According to r2SCAN, Cd2HgZnS4 (space group R3m) has a volume of 24.1 Å³/atom.

According to HSE06, Cu₂CdGeSe₃S (space group P1) (remark: doubtful: it includes the strain energy of another functional's geometry) has an energy of mixing from Cu2CdGeSe4 and Cu2CdGeS4 in the I-4 structure of 3.224 meV/atom.

In experiments on unstrained ZnS (ZnS type), the static permittivity is 8.3. According to r2SCAN, ZnS (space group P3m1) (+2% biaxial strain in the (11-20) plane, other dimensions held) has a static permittivity of 9.0.

At the PBEsol+U level, TaBiV2O10 (space group Amm2) (remark: without LO-TO splitting) shows a top optical phonon of 960 cm-1.

At the SOGGA11-X level, LiCa₄Ga₃N₆ (space group Im-3m) shows a computed band gap of 3.25 eV.

At the SevenNet-0 (machine-learned potential) level, Ag2MgGeSe2Te2 (space group C2) shows an energy of formation of -0.37 eV/atom.

According to r²SCAN+D3(BJ), TlSiS₃ (space group P-31m) ((0001) biaxial strain, ε = +1%) (remark: without LO-TO splitting) has a top optical phonon of 530 cm-1.

According to HSE06, BaN₃Cl (space group P2₁/m) has a mean distance from Ba to its 14 nearest neighbours of 3.283 Å.

At the r2SCAN level, AuAlSe2 (space group C2/c) shows a volume of 22.2 Å³/atom.

According to rVV10, Sb₂SSeTe (space group P2₁/m) ((010) biaxial strain, ε = +3%) has an energy relative to the unstrained cell of 7.696 meV/atom and a mean in-plane stress, positive in tension of 1.179 GPa.

According to r2SCAN, SrAl₂SiSn (space group P3m1) has a lattice constant a of 4.352 Å, a lattice constant c of 7.695 Å, a density of 3.793 g/cm³ and a mean distance to the nearest neighbour of 2.724 Å.

According to AM05, TiNb₂Al₂ (space group P4/mbm) has a density of states within about 0.2 eV of the Fermi level of 0.788 states/eV per atom.

According to r²SCAN+SOC, Sc2ZrAlC (space group P4/mmm) has a volume of 18.2 Å³/atom.

According to LAK, Th4N4Br3Cl (space group I4mm) (remark: doubtful: it includes the strain energy of another functional's geometry) has an energy of mixing from ThNCl and ThNBr in the P4/nmm structure of 8.765 meV/atom.

At the PBEsol level, WMoSiGe3 (space group Amm2) shows a lowest optical phonon at the zone centre (negative if imaginary) of 136.6 cm⁻¹, an electron-phonon coupling constant λ of 0.104 and an electrons' mean free path at 300 K of 22.37 nm.

According to r2SCAN, Sn3SiO8 (space group Cmmm) (on the lattice of Sn3GeO8) has a mean distance to the nearest neighbour of 1.930 Å and a mean distance from the Si site to its 6 nearest neighbours of 1.849 Å.